DFT results

formula, symmetry, system, theory, magnetic moment per atom [Bohr magnetons per atom]
tetragonal Pd4Fe(110) slab, I4/m, 8.6 Å thin film, PBEsol, 0.91